Calculated properties

An O atom (bonded to 3 Ga; 3.63 Å from the defect) at an O vacancy with one H 2.3 Å away (charge -1; as H on metal; the missing O was bonded to 3 Ga; the metals nearest to the vacant site are Ga at 1.0 Å, Ga at 1.7 Å, Ga at 3.0 Å, Ga at 3.5 Å and Ga at 3.6 Å) in Ga<sub>2</sub>O<sub>3</sub> (amorphous) was studied in HSE06 on r2SCAN geometries (remark: such values missed their lab check; a learned potential made the glass; metals trap two of the electrons; includes a lasting rearrangement of the glass), where its NQCC C_Q for ¹⁷O equals 6.25 MHz.
the WF<sub>4</sub>I<sub>2</sub> + HI → WF<sub>3</sub>I<sub>3</sub> + HF TS (protolysis, gas phase) (singlet reaction channel) was studied in ωB97X-D3(BJ), where its magnitude of the imaginary wavenumber equals 927 cm^-1 and its sum of Hirshfeld charges on the atoms of the first reactant equals -0.18 e.
Within LAK on r2SCAN geometries, InAs (F-43m) with Pb on 1.56% of the In sites (2.8×10²⁰ cm⁻³) (periodic array of neutral dopants, at the undoped r2SCAN+rVV10 lattice, no spin-orbit coupling) (remark: not checked against measurements; the band is ill-defined, so it's taken as rigid; dopant states pin the Fermi level, so the carrier count is an estimate) is found to have a Fermi level position above the CBM of 0.564 eV.
The etch reaction MgF2(s) + 2 CH3OH(g) → Mg(OCH3)2(g) + 2 HF(g) of bulk MgF2 (P42/mnm) was studied in ωB97M-V//r2SCAN+rVV10 (remark: only r2SCAN+rVV10 has a lab check's verdict), where its overall reaction energy per atom removed equals 5.51 eV.